GaO$_{3}$Sn [#162]
functional: PET-OMat-S (machine-learned potential)
lowest optical phonon at the zone centre (negative if imaginary): 107.1 cm⁻¹
mean lattice thermal conductivity at 300 K: 20.91 W/(m K)
lattice thermal conductivity across the c axis at 300 K: 26.32 W/(m K)
lattice thermal conductivity along the c axis at 300 K: 10.10 W/(m K)
mean lattice thermal conductivity at 300 K with a single isotope of each element: 21.42 W/(m K)

α-quartz GeO2 [P3121], +3% biaxial strain in the (0001) plane
functional: rigid-ion Morse (force field)
remark: doubtful
lowest optical phonon at the zone centre (negative if imaginary): 40.12 cm⁻¹

AsMnOSc [#129], biaxial ε$_{∥}$ = -0.5%, (001) plane
functional: PBEsol
lowest optical phonon at the zone centre (negative if imaginary): 81.15 cm⁻¹

Se$_{2}$SnTe$_{2}$Ti [#156]
functional: HSE06+D3(BJ)
lowest optical phonon at the zone centre (negative if imaginary): 28.64 cm⁻¹

Sn3Ge2SiN8 [R3m]
functional: PET-OMat-S (machine-learned potential)
lowest optical phonon at the zone centre (negative if imaginary): 88.35 cm⁻¹
mean lattice thermal conductivity at 300 K: 13.32 W/(m K)
lattice thermal conductivity across the c axis at 300 K: 10.51 W/(m K)
lattice thermal conductivity along the c axis at 300 K: 18.95 W/(m K)
mean lattice thermal conductivity at 300 K with a single isotope of each element: 13.96 W/(m K)

NaCuHgSnSe4 [I-4]
functional: r2SCAN
lowest optical phonon at the zone centre (negative if imaginary): 31.76 cm⁻¹

HfZrCO [R3m]
functional: PBEsol
lowest optical phonon at the zone centre (negative if imaginary): 147.3 cm⁻¹

AuSn [#191]
functional: HSE03
remark: doubtful: it relaxed to a cell whose proportions differ from the given one's by over 8%
lowest optical phonon at the zone centre (negative if imaginary): -56.08 cm⁻¹

Pd$_{2}$Pt [#164]
functional: EAM (force field)
lowest optical phonon at the zone centre (negative if imaginary): 71.58 cm⁻¹

TaNbWMo [I4/mmm]
functional: PBEsol
lowest optical phonon at the zone centre (negative if imaginary): 121.3 cm⁻¹

BaFeO$_{3}$ [#221], biaxial ε$_{∥}$ = -1.5%, (001) plane
functional: HSE06
lowest optical phonon at the zone centre (negative if imaginary): 71.16 cm⁻¹

ordered Mg$_{0.4}$Hg$_{0.2}$Zn$_{0.4}$Te [#160], at a pressure of 0.5 GPa
functional: PBEsol
lowest optical phonon at the zone centre (negative if imaginary): 16.04 cm⁻¹

KLiSnS2 [C2/m]
functional: optB88-vdW
lowest optical phonon at the zone centre (negative if imaginary): 37.53 cm⁻¹

AtF$_{3}$ [#63]
functional: PET-MAD-S 1.6+D3(BJ) (machine-learned potential)
remark: doubtful: it relaxed to a cell whose proportions differ from the given one's by over 8%
lowest optical phonon at the zone centre (negative if imaginary): -89.69 cm⁻¹

ordered Mg$_{1.5}$Zn$_{0.5}$GeO$_{4}$ [#166]
functional: PBEsol
lowest optical phonon at the zone centre (negative if imaginary): 138.9 cm⁻¹
mean electronic relative permittivity: 3.745
long-wavelength refractive index (mean over directions): 1.935
birefringence (extraordinary less ordinary index): -0.042

CuAl2-type NiTa$_{2}$
functional: PET-MAD-S 1.6 (machine-learned potential)
lowest optical phonon at the zone centre (negative if imaginary): 99.69 cm⁻¹